[r2SCAN] TaVTi4Ga2 (space group I4/mmm), +2% biaxial strain in the (001) plane: DOS near EF (about ±0.2 eV) = 0.903 states/eV per atom, spin polarization P close to the Fermi level = -27.74 %, max. atomic spin moment ms = 2.155 Bohr magnetons, E(ε) − E(0) = 3.515 meV per atom, ⟨σ∥⟩ (tension positive) = 1.892 GPa
[SevenNet-l3i5 (machine-learned potential)] LaMoN3 (space group Pmc21): shear modulus (VRH average) = 34.99 GPa, VRH Young's modulus = 92.43 GPa, largest normal-mode wavenumber at the simulation cell's Brillouin-zone center = 822.6 cm^-1, Poisson's ratio (Hill) = 0.321, longitudinal wave velocity of the polycrystalline aggregate = 4.582 km s⁻¹, speed of sound (shear waves, polycrystal) = 2.354 km s⁻¹
[PET-OMat-S (machine-learned potential)] Rh2PtSn (space group P4/mmm): frequency of the lowest Γ-point optical mode (negative values denote imaginary frequencies) = 108.3 cm^-1
[LDA] CdI2-type SnSe2, at 4 GPa (remark: doubtful: the gap is so narrow that the bands may be crossed or inverted): calculated smallest direct gap = 0.698 eV; vs experimental value: SnSe2 (CdI2 type, P-3m1) at ambient pressure: smallest direct gap 1.97 eV (single crystal, 77 K, allowed direct transitions, optical absorption edge)